Calculated properties

| compound | space group | functional | remark | formation energy [eV per atom] |
|---|---|---|---|---|
| trigonal As1 B1 Ga1 P1 | #156 | r2SCAN+D4 | - | -0.1 |
| orthorhombic Cl2 Cu1 F2 Sb1 | #31 | PBEsol+D3(BJ) | doubtful: it includes the strain energy of another functional's geometry | -1.2 |
| tetragonal S5 Sb1 Ta1 | #107 | DFT-PBE | doubtful: it includes the strain energy of another functional's geometry | -0.2 |
| hexagonal Nb1 S4 Sb1 | #187 | rVV10 | - | -0.5 |
| orthorhombic Ge1 O4 Ti1 | #31 | DFT-r2SCAN | doubtful: it includes the strain energy of another functional's geometry | -2.6 |
| β-Sn3N4 | P63/m | DFT-PBEsol | - | 0.2 |
| HgBe7Te8 | Pm | SevenNet-0 (machine-learned potential) | - | -0.3 |
| PrFeB4 | Pbam | DFT-PBE | - | -0.4 |